Simulation summary

periclase (MgO), Li_Mg-Na_Mg associate, charge 0, spin 1, about C2v symmetry, nucleus: Mg with 6 O at 2.03 to 2.13 Å, 2.03 Å from the atom with the most spin, mean of 2 alike by HSE (remark: HSE06, which gave the structure, may spread the hole too far; the isotropic part lacks core polarization) -> isotropic hyperfine constant a(²⁵Mg) 1.92 MHz, axial component b of the ²⁵Mg hyperfine tensor (A∥ = A_iso + 2b) -0.21 MHz